third transition state in the aqueous cleavage of the Si-Si bond of SiH(NH2)2-SiH3 (a cluster model of silicon-rich nitride) by HF2⁻, 3 further explicit waters, etchant at 1 mol/L, associative path; at this point: Si-Si breaks by ωB97M-V/SMD//B3LYP-D4 -> WBI of the Si–Si bond to the leaving group 0.29, intrinsic atomic orbital (IAO) charge on the Si center 1.54 e, leaving-silicon IAO charge -0.26 e